Calculated properties

Formula & Symmetry & Functional & Compression modulus [GPa] \\
\hline
Ba$_7$Y$_3$S$_2$ & Cmmm, orthorhombic & GGA-PBEsol & 20 \\
Be$_3$ZnS$_2$Te$_2$ & P3m1, trigonal & SevenNet-0 (machine-learned potential) & 58 \\